Simulation summary

formula  method  W–I internuclear separation for the new bond in the first-listed product [angstrom]  Mayer bond order of the new W-I bond in the first product  Hirshfeld partial charge on the W atom of the first product [e]  new H-H bond length (product 2) [angstrom]  MBO(H–H) for the new bond in product 2
gas-phase protolysis WHCp2I + HI → WCp2I2 + H2  ωB97X-D3(BJ)  2.77  0.90  0.27  0.76  1.00